Simulation summary

Within PBEsol, the (101) surface of InBi (P4/nmm) (6.9 Å film) is found to have a mean distance to the nearest neighbour of 3.084 Å, a distance between the film's outermost nuclei of 4.732 Å and a shortest distance between two atoms of 3.023 Å.

Rb4Zn2PbSn (Amm2) was studied in HSE06, where its hole mass (harmonic mean over directions) equals 1.030 m_e.

Within HSE06, a (110) film of Co2ZnSi (about 11 Å thick (on the ordered crystal's own axes), with Fe for the outermost Co) is found to have a theoretical band gap of 0.0 eV.

Within PET-OMat-S (machine-learned potential), Cl substituting for Te in NiAs-type MgTe (P63/mmc) (1 in 36) is found to have a substitution energy of -0.9 eV.

SrMg5P4 (P-3m1, trigonal) was studied in MACE-MPA-0 (machine-learned potential), where its bulk modulus equals 61 GPa.

A V_I^{0} center (site 3 of 3) in ordered Na0.8Li0.2I (R-3m, rhombohedral) (30-site supercell) was studied in r2SCAN, where its theoretical widest gap near the Fermi level equals 2.973 eV and its theoretical gap between filled and empty levels equals 0.350 eV.

Within HSE06+D3(BJ), a H_i^{0} center in SrCdSbBr (R-3m, rhombohedral) (32-site supercell) is found to have a theoretical widest gap near the Fermi level of 0.714 eV, a theoretical gap between filled and empty levels of 0.714 eV, a net spin moment of the cell of 1 μB and a largest spin moment on one atom of 0.233 μB.

A (1 0 0)-oriented surface of Ag5F3Br2 (C2/m, monoclinic) (20.6 Å slab) was studied in HSEsol+SOC, where its ionization potential equals 6.3 eV.

Within r2SCAN+SOC, the (0001) surface of TaSn2 (P6422) (9.8 Å film) is found to have a density of states within about 0.2 eV of the Fermi level of 0.812 states/eV per atom.

HgZn2S3 (P3m1, trigonal) was studied in PET-OMat-S+D3(BJ) (machine-learned potential), where its shear modulus (Hill average) equals 25.90 GPa, its Young's modulus (Hill average) equals 68.93 GPa, its elastic constant C11 equals 104.0 GPa, its elastic constant C12 equals 46.57 GPa, its elastic constant C13 equals 46.28 GPa and its elastic constant C33 equals 126.8 GPa.

Within r2SCAN, Pb substituting for Ga in Heusler Co2MnGa (Fm-3m) (1 in 8) is found to have a lattice constant a of 5.731 Å, a mean distance from the doped site to its 8 nearest neighbours of 2.573 Å and a change in volume per atom of 2.869 %.

Within r2SCAN, the (11-20) surface of ZrNiAuAl (P-3m1) (10.6 Å film) is found to have a surface energy of 1.8 J/m².

A (1 0 0)-oriented surface of Ni8P (I4/mmm, tetragonal) (10.9 Å slab) was studied in HSE12s (remark: doubtful), where its work function equals 3.9 eV.

Within PET-OMat-S (machine-learned potential), ordered Mg0.8Zn0.2Se (I-4m2, tetragonal) is found to have an energy of formation of -1.1 eV per atom.

A (10-10)-oriented surface of ScPd6Sn2 (P-62m, hexagonal) (6.5 Å slab) was studied in r2SCAN+SOC (remark: doubtful: it includes the strain energy of another functional's geometry), where its surface energy equals 1.2 J/m².

ZnGa2SiAs4 (I-42m, tetragonal) was studied in rVV10, where its energy of formation equals -0.2 eV per atom.

Pb substituting for Bi in a sheet of AlBiSe (1 in 12) was studied in PBEsol, where its work function equals 4.0 eV.

Within r2SCAN, a Hf_Gd center in pyrochlore Gd2Sn2O7 (substitution level 1/8) (remark: doubtful) is found to have a net spin moment of the cell of 48.78 μB and a largest spin moment on one atom of 6.913 μB.

CaLu2Po4 (P2/m) was studied in DD-r2SCANH, where its theoretical widest gap near the Fermi level equals 1.375 eV and its theoretical gap between filled and empty levels equals 1.375 eV.

A Cl_Te center (next to 6 Te) in PbTe3 (P4/nmm, tetragonal) (substitution level 1/24) was studied in LDA (remark: doubtful: it includes the strain energy of another functional's geometry), where its substitution energy equals -0.8 eV.

A free-standing 2D crystal of Sr2SeBr2 (R-3m, rhombohedral) (number of layers: 2) was studied in LDA (VWN), where its theoretical smallest direct gap equals 3.472 eV.

Within PBEsol, the (110) surface of YSc2Ir3 (P4/mmm) (9.2 Å film) is found to have a surface energy of 1.8 J/m².

A Sr_Ca center in CaZrF6 (Cmme, orthorhombic) (substitution level 1/4) was studied in HSE06, where its theoretical widest gap near the Fermi level equals 8.662 eV and its theoretical gap between filled and empty levels equals 8.662 eV.

The (11-20) surface of Ir2InO6 (P-31m) (10.2 Å film) was studied in r2SCAN, where its mean distance to the nearest neighbour equals 1.961 Å, its distance between the film's outermost nuclei equals 9.600 Å and its shortest distance between two atoms equals 1.843 Å.

A (1 1 0)-oriented surface of TiMoC (I4_1md, tetragonal) (7.5 Å slab) was studied in r2SCAN, where its surface energy equals 2.9 J/m².

A (10-10)-oriented surface of Sc2GeS (R-3m, rhombohedral) (4.3 Å slab) was studied in HSE06, where its theoretical band gap equals 0.0 eV.

An As_Se center (6-fold site) in Sc2Se3 (R-3m, rhombohedral) (substitution level 1/21) was studied in rev-vdW-DF2, where its substitution energy equals 1.8 eV.

Within HSE06+D3, a free-standing 2D crystal of ordered GaTe0.5Se0.5 (P6_3mc, hexagonal) (number of layers: 1) is found to have a cleavage energy of 0.2 J/m².

Within revTPSS, Ca2LaPt2 (I4/mmm, tetragonal) is found to have a density of states within about 0.4 eV of the Fermi level of 0.623 states/eV per atom.

Within PBEsol, K5CuBi2 (R-3m) is found to have an energy of formation of -0.3 eV per atom.

Within TM, a V_Sn^{0} center (4-fold site) in Sn2In3AuS8 (R3m, rhombohedral) (supercell size: 28 atoms, reference: pure elements) (remark: doubtful: it includes the strain energy of another functional's geometry) is found to have a defect formation energy of 0.6 eV.

La2RuN3 (Immm) was studied in BLYP, where its density of states within about 0.4 eV of the Fermi level equals 0.679 states/eV per atom.